ClI₃O₄Pu₄ (#107) by HSE06 → net spin moment 1.7 μB/atom
BaCoGd₂O₅ (#71), copper dopant on a cobalt site (CuCo), 1/4 substitution by r²SCAN (remark: doubtful) → density of states within about 0.4 eV of the Fermi energy 0.074 states/eV per atom, near-EF spin polarization 4.30 %, total spin magnetic moment of the cell 64.05 μB, maximum site-projected spin moment 6.924 μB
Sn₂SrTe₃(112̄0) slab (#164), 4.5 Å slab by HISS → E_vac − E_CBM 2.8 eV
AgAl (Fd-3m), (001) surface, 4.0 Å film by HISS → theoretical energy gap 0.0 eV
Ca3N (P63/mcm), neutral N vacancy, 24-atom cell, Ca-rich by LDA (remark: doubtful: it includes the strain energy of another functional's geometry) → formation energy 0.2 eV
Rh5SiGe2 (Pmc21) by PBEsol → ΔEf -0.6 eV per atom
Li₅N₄Re (#59) by PET-OMat-S (machine-learned potential) → mean atomic volume 11 Å3/atom
Ba3IrO7 (P4/mbm), (100) surface, 11.6 Å film by r²SCAN → mean nearest-neighbour distance 2.151 Å, extent of the slab's atomic coordinates along the surface normal 10.47 Å, shortest interatomic distance 1.821 Å
Mo₃S₄Se₆W₂ (#8), 2D sheet, 1-layer by PET-OMat-S+D3(BJ) (machine-learned potential) → energy of cleavage 0.5 J/m2
K₂PtTe₂ (#12), chlorine dopant on a tellurium site (ClTe), 1/14 substitution by HSE06 → theoretical max. energy gap near EF 1.083 eV, theoretical energy gap between occupied and unoccupied states 0.000 eV
CdHgS₂(112̄0) slab (#156), 10.4 Å slab by r²SCAN → ionization energy 5.9 eV
Cu₂La₂O₅ (#55), niobium dopant on a lanthanum site (NbLa), 1/8 substitution by optB88-vdW (remark: doubtful: it includes the strain energy of another functional's geometry) → energy of substitution 2.4 eV
AsCd₂CsKSb (#1) by HSE06 → theoretical energy gap 0.6 eV
TaWSe3Te (P3m1), neutral Se-on-Ta antisite (next to 6 Se), 36-atom cell by r²SCAN (remark: doubtful: the cells may differ in a second way, such as a distortion that only some of them made, so their differences needn't come from the stated change) → density of states within about 0.4 eV of the Fermi energy 0.217 states/eV per atom
B2 CoGa, germanium dopant on a cobalt site (GeCo), 1/16 substitution by r²SCAN+rVV10 (remark: doubtful: the cells may be in different spin or electronic states, so their differences needn't come from the stated change) → energy of substitution 1.9 eV
ClO₂SbSr (#63) by vdW-DF2 → CBM effective mass 0.74 m_e